DFT results

Compound, System, Functional, Remark, Smallest-magnitude principal value of the ²⁹Si hyperfine tensor [MHz], Intermediate-magnitude principal value of the ²⁹Si hyperfine tensor [MHz], ²⁹Si HF tensor principal value A_ii (largest in magnitude) [MHz]
4H-silicon carbide, "F_i–Sc_Si complex, 4H polytype, charge -1, spin 1/2, on the quasi-cubic site of Si, about C1 symmetry, nucleus: Si with 4 C at 1.81 to 1.88 Å, 1.81 Å from the atom with the most spin", hybrid DFT (HSE06), this charge is never the stable one; the isotropic part lacks core polarization, 26.7, 31.6, 33.0